rev-vdW-DF2 predicts that CO2 on the (211) surface of iridium precovered with 9.1 CO species per nm² (supercell area of 1.09 nm²) has a O-C bond length within the adsorbate of 1.17 Å.